Simulation summary

## 4H-silicon carbide, titanium-oxygen pair (Ti$_{\mathrm{Si}}$–O$_{\mathrm{i}}$), 4H polytype, charge -1, spin 1/2, on the quasi-cubic site of Si, about Cs symmetry, nucleus: C with 4 Si at 1.86 to 1.90 Å, 4.68 Å from the atom with the most spin, mean of 2 alike
DFT-HSE06 results
remark: this charge is never the stable one; sensitive to the k-mesh
A$_{iso}$(¹³C): 22.6 MHz
axial component b of the carbon-13 hyperfine tensor (A∥ = a + 2b): 0.90 MHz
Voronoi spin population of the atom: 0.011 electrons
N$_s$↑ − N$_s$↓ in the atom's PAW sphere: 0.003 electrons
site-projected net spin of p character (PAW sphere): 0.004 electrons